According to r2SCAN on r2SCAN+rVV10 geometries, one H2O molecule in GeSe2 in the amorphous state (at the bottleneck of one simulation cell, centered 2.05 Å from the nearest atom of the unperturbed glass, shortest guest–host contact H···Se 2.26 Å) (remark: not checked against measurements; a learned potential made the glass; a lower path may be missing) has a permeation activation energy EP (maximum along the most favorable pathway through the glass, measured from the free gas) of 0.42 eV and a bottleneck energy of the easiest diffusion path through the glass, relative to the most stable site of 0.80 eV.